With r2SCAN+rVV10, we obtain for a surface Pd atom (bonded to H and 9 Pd; level with the adsorbate-free surface's top heavy atom; one of 3 alike) beside the adsorbed product of the step N2H4 → NHNH2* + H* (N2H4 dissociates at a bond to H) on clean (111) surface of palladium (θ = 0.95 nm⁻²) (remark: the product may have lower forms) a palladium–hydrogen bond length of 1.80 angstrom, a smallest bond length d(Pd–Pd) of 2.73 angstrom and a maximum Pd–Pd bond length of 2.81 angstrom.